formula	case	functional	force pulling the TiCl fragment back toward the surface at 162.96 fs [eV/Å]
initially clean TiN(100) surface with Cl added to a coverage of 2.8 × 10¹⁴ cm⁻²	recoil ejection of TiCl from the surface, individual trajectory after a 8.573 eV surface-normal kick toward the vacuum on TiCl as a whole, linked to the slab by 5 Ti–N bonds, its Ti located 2.31 Å below the uppermost atom, 0.71 nm² cell at 0 K	r²SCAN molecular dynamics	0.45